Computed values

When tricarbonyl(trimethylenemethane)ruthenium adsorbed on a full inhibitor layer of ethanol (bound by EtOH + OH* → C2H5O* + H2O; 5.7 per nm²) on (0001) surface of wurtzite CoO bearing 5.7 bridging OH groups per square nanometre, representing cobalt native oxide (surface cell area 1.40 nm²) is calculated with rev-vdW-DF2//r2SCAN+rVV10 (remark: not checked against measurements; this method nearly closes the oxide's gap), the adsorption energy for molecular (undissociated) adsorption, negative if favourable is -0.31 eV.
We ran transition-state theory on optB88-vdW//r2SCAN+rVV10 on the reaction [C2H5S2]* + HfCl4 → Cl* + [C2H5S2]HfCl3 at a full inhibitor layer of 1,2-ethanedithiol (bound by ethanedithiol + OH* → C2H5S2* + H2O; 3.3 per nm²) on OH-terminated amorphous HfO$_{2}$ (6.7 OH nm⁻²) (10 Pa gas pressure, 1.19 nm² cell) (remark: not checked against measurements; an unconfirmed saddle; one patch of a glass that a learned potential made; with estimated vibrations) and found that its Arrhenius activation energy of the reaction from the adsorbed state at 250 °C is 0.56 eV, its common logarithm of the forward reaction rate coefficient (per second, from the adsorbed state) at 250 °C is 7.8, its log10 of the backward rate constant (s⁻¹) at 250 °C is 7.7 and its log10 of the fraction of impinging molecules that react at 250 °C is -0.1.